We ran r2SCAN+rVV10 on Fd-3m Si(100) on Fm-3m RbBr(100) and found that its work of separation per unit area is 0.26 J m⁻², its shortest film–substrate distance is 2.41 Å and its potential step due to the interface dipole is 1.37 eV.